DFT results

We ran HSE06 hybrid DFT on a substitutional Cr impurity at the Al site in Al7BN8 (space group Cm) (ordered-alloy cell, site 4b, N coordination number 4, mean interatomic distance to these N atoms 1.90 Å) (remark: this method missed its lab check on levels) and found that its zero phonon line (electron capture at charge +1) is 2.64 eV, its relaxation energy (electron capture at charge +1) is 1.36 eV, its mean phonon energy (electron capture at charge +1) is 76 meV, its lower bound on the Huang Rhys factor (electron capture at charge +1) is 18.0, its classical barrier to nonradiative capture (electron capture at charge +1) is 0.30 eV and its emission peak if radiative (electron capture at charge +1) is 1.28 eV.
When vacancy-mediated migration of Ta in platinum dialuminide (space group Fm-3m) (Al-substitutional, in a pair with V_Al, rich limits at Δμi = 0 or zero vacancy formation energy, whichever is reached first, without other compounds) is calculated with optB86b-vdW on r2SCAN geometries (remark: the same calculation in r2SCAN missed its lab check; diffusion in real samples may be far faster), the activation energy of diffusion with equilibrium vacancies (Pt-rich) is 2.22 eV and the activation energy of diffusion with equilibrium vacancies (Al-rich) is 3.54 eV.
When a substitutional Sc impurity at the Si site paired with a substitutional vanadium impurity at the Si site in 4H-carborundum (kk configuration on Si sites, total magnetic moment 1 μ_B for q = -1 and 2 μ_B for q = -2) is calculated with HSE06 hybrid DFT (remark: the pair isn't bound at some charges), the transition level above valence band (-1/-2) is 2.70 eV and the transition level below conduction band (-1/-2) is 0.44 eV.
We ran r2SCAN with semicore states on an O atom (bonded to 2 Ga and 1 Zn at 1.80 to 1.98 Å) in amorphous gallium zinc oxide with an atomic Ga:Zn ratio of 5:1 (pristine, quenched model 5) (remark: such values missed their lab check; a learned potential made the glass) and found that its quadrupole coupling C_Q of ¹⁷O is -5.33 MHz.
We ran ωB97M-V//r2SCAN+rVV10 on the reaction Sc* + 3 Hhfac(g) → Sc vacancy holding 3 H + Sc(hfac)3(g) at a top Sc atom (originally bonded to 5 O) on clean (111) surface of bixbyite Sc2O3 (cell area 1.67 nm²) (remark: r2SCAN+rVV10 missed its lab check on which materials etch; the last uptake includes an O atom's return to its site) and found that its overall reaction energy per atom removed is -1.90 eV.
When the Mg–vacancy pair moving on the Nb sublattice in columbium (space group Im-3m) (path: the lowest for long-range travel) is calculated with DFT (PBEsol) (remark: a rival form or path lies close; this method missed its lab check), the lowest principal value of the saddle's elastic dipole less the ground state's orientation average (positive if it expands the crystal) is -4.4 eV, the middle principal value of the saddle's elastic dipole less the ground state's orientation average (positive if it expands the crystal) is 1.6 eV and the highest principal value of the saddle's elastic dipole less the ground state's orientation average (positive if it expands the crystal) is 1.8 eV.
We ran RPBE//rev-vdW-DF2 on the reaction Sc(Cp)* → Sc(cyclo[CCHCHCHCH])* + H* on Al/Sc-terminated Al3Sc(111) precovered with 6.9 Sc per nm² (A = 1.16 nm²) (remark: the program warned about an electronic state) and found that its activation barrier from the adsorbed reactant is 0.92 eV and its reverse activation barrier from the separately adsorbed products is 1.36 eV.
When P on Si's site with added H near the interface of SiO2 on Si(001) (2.7 Å into the Si from interface 1) is calculated with TASK (remark: one site in one model; shallow levels aren't counted; includes a wider rearrangement of the stack), the stable charge across the gap of Si is 0.00 e.